[PBEsol] rock-salt GeSe [Fm-3m]: density = 5.85 g/cm³, energy above competing phases = 12 meV/atom, states at Fermi level = 0.01 per eV per atom; vs observed: GeSe (orthorhombic, Pnma): density 5.6 g/cm³ (298 K)
[r2SCAN+U] HoCr2O5 [P21/c]: density = 6.67 g/cm³
[r2SCAN] Sr2AlIrS5 [P3m1]: density = 4.57 g/cm³, energy above competing phases = 260 meV/atom, cohesive energy = 4.59 eV/atom
[r2SCAN] CoZr3S6 [Pc]: density = 4.23 g/cm³, energy above competing phases = 28 meV/atom, cohesive energy = 5.54 eV/atom